Within HSE06+BSE, KHIBr (space group P6_3mc) is found to have a binding energy E_bind of the lowest momentum-direct exciton of 1.331 eV, an E_opt (first bright exciton) of 4.071 eV and a n(589 nm) with excitonic effects of 1.896.
RbLiSO4 (space group F-43m) was studied in HSE06+BSE, where its binding energy E_bind of the lowest momentum-direct exciton equals 1.388 eV and its n(589 nm) with excitonic effects equals 1.551.